Simulation summary

Within DD-PBE0 on HSE06 geometries, a complex of N at the O position and a La-site vacancy in hexagonal La₂O₃ [P3̄m1] (charge +1, spin 1/2, on the O site with 4 La at a mean 2.39 Å, about C1 symmetry, nucleus: La with 7 O at 2.30 to 2.78 Å, 3.73 Å from the atom with the most spin) (remark: the isotropic part lacks core polarization) is found to have an isotropic part of the ¹³⁹La hyperfine tensor of 19.4 MHz and an anisotropic ¹³⁹La hyperfine coupling constant b (A∥ = a + 2b) of 2.50 MHz.